DFT results

Within r²SCAN+rVV10, a surface Cu atom (bonded to 9 Cu, and to 2 C of the adsorbate; 0.2 Å above the adsorbate-free surface's top heavy atom) beside the adsorbed product of the step Et* → CH2=CH2* + H* (earlier: Et is adsorbed alone) on clean Cu(111) (θ = 1.14 nm⁻²) (remark: the product may have lower forms) is found to have a minimum Cu–Cu bond length of 2.54 angstrom, a longest Cu-Cu bond distance of 2.63 angstrom, a shortest Cu–C_ads bond distance of 2.19 angstrom and a d_max(Cu–C) to the adsorbate of 2.20 angstrom.